r2SCAN+rVV10 predicts that Ca2CrSiO7·3H2O (space group #146) has a shear modulus of 31 GPa and a tensile modulus of 80 GPa. r2SCAN predicts that MnIr$_2$B (space group R3m) has a largest atomic magnetic moment of 3.84 Bohr magnetons, a J$_s$ of 0.00 T, a magnitude of the spin polarisation of the Fermi-level density of states of 0.00 % and an energy by which FM order is favored over the best competing order of -126 meV per magnetic atom. r2SCAN gives manganese monogermanide (MnGe) (space group P6$_3$/mmc) a magnetization M of 1.53 Bohr magnetons per atom. Measurements on MnGe (B20, P213) find a saturation moment per atom of 0.95 μB (in a saturating field, 5 K, approximate; field-induced technical saturation above about 13 T, helimagnet, magnetization curves). r2SCAN predicts that Ta2CuB2 (space group P2/c, no. 13) has an enthalpy of formation of -0.66 eV per atom. r2SCAN predicts that CoAlB$_3$O$_7$(OH) (space group Fmm2) has an orientationally averaged coefficient of linear thermal expansion α$_L$ at room temperature from fully quasiharmonic r²SCAN calculations of 4.3 ppm/°C and a percentage of the positive CTE contribution offset by negative-Grüneisen modes at room temperature (r2SCAN) of 0.00 %. r2SCAN gives YPdRuO5 (space group P21/m) a magnetization M of 0.00 Bohr magnetons per atom. r2SCAN predicts that the (110) surface plane of FeRhAl$_2$ (space group P4/mmm) has a workfunction of 4.75 eV. r2SCAN+U gives Fe$_2$AlCrO$_6$ (space group Pna2$_1$) a volume per atom of 10.2 A^3/atom. r2SCAN+U gives Cu$_5$Co$_{13}$O$_{24}$ (space group I-4m2) a shear modulus of 88 GPa and a tensile modulus of 232 GPa. r2SCAN predicts that La$_3$Ti$_2$N$_5$ (space group I4/mmm) has an enthalpy of formation of -1.67 eV per atom. r2SCAN+rVV10 gives K$_2$Ag$_4$Te$_2$Se (space group C2/m) a calculated bandgap energy of 0.20 eV. r2SCAN gives LaYCrO$_6$ (space group P-1) an enthalpy of formation of -3.02 eV per atom.